{"formula": "Au₂ZnSiS₄", "sg": "No. 31", "xc": "PBEsol", "⟨ε∞⟩": 8.507, "directionally averaged long-wavelength refractive index": 2.917}
{"formula": "RbTl₃Si₂Se₆", "sg": "No. 1", "xc": "PBEsol", "⟨ε∞⟩": 7.463, "directionally averaged long-wavelength refractive index": 2.732}
{"formula": "AgAlGeSe₄", "sg": "No. 82", "xc": "r2SCAN", "⟨ε∞⟩": 6.977, "directionally averaged long-wavelength refractive index": 2.641}
{"formula": "CsRbCaClI₃", "sg": "No. 44", "xc": "r2SCAN", "⟨ε∞⟩": 2.859, "directionally averaged long-wavelength refractive index": 1.691}